At the CCSD(T)-corrected RPA+rSE//r²SCAN+rVV10 level, HF on a Si(100)-(2×1) slab whose dimer atoms each carry one F (molecularly adsorbed at 0.85 per nm²) (remark: not checked against measurements) shows an electronic adsorption energy ΔE_ads, exothermic negative of -0.33 eV.
According to transition-state theory on r²SCAN+rVV10, the reaction O-H* + Hf(OtBu)4 → O-Hf(OtBu)3* + tBuOH (Hf(OtBu)4 = tetrakis(tert-butoxo)hafnium) at a full inhibitor layer of acetylacetone (enol) (bound by Hacac + OH* → C5H7O2* + H2O; 3.3 per nm²), less one molecule per cell, on amorphous HfO2 with 6.7 OH per nm² (1.19 nm² cell, gas at 10 Pa) (remark: not checked against measurements; a surface atom is drawn up, over an unknown barrier; an unconfirmed saddle; crowded by its periodic images; one patch of a glass that a learned potential made; with estimated vibrations) has an Arrhenius parameter Ea for the rate constant from the adsorbed state at 250 °C of 1.90 eV, a log10 of the prefactor of the reaction from the adsorbed state in s⁻¹ at 250 °C of 8.8 and a log10 k_fwd (k_fwd in s⁻¹, adsorbed reactant) at 250 °C of -9.5.
At the PBEsol level, P substituting for Ni at the coincidence interface of NiAl(110) with Ru(0001) (one solute atom per 0.93 nm², matched at 8:15 surface cells, rotated by 30°, Ru strained by -0.2% and -2.2%) (remark: the same calculation in r2SCAN missed its lab check; an idealized interface, with no sites tried inside the Ru; the conductor would break within itself first) shows a change in ideal work of separation per segregant atom, Rice-Wang thermodynamic model, segregant on the Ru fracture surface (negative if embrittling) of -0.78 eV.
At the HISS level, a S atom occupying an O lattice site in GaInO4Zn (No. 10) (cations ordered, O site, first shell of 2 Ga + 2 Zn with mean distance 1.99 Å, m_tot = 1 μB at q = +3 and 0 μB at q = +2, metastable (not lowest-energy) state at q = +3) (remark: one charge is never the lowest (negative U); an unsure charge correction; such values missed their lab check) shows a vertical optical emission energy, conduction band to defect, charge +3 before capture of 2.37 eV and an optical ionization energy (vertical) for hole detrapping from charge +3 of 1.68 eV.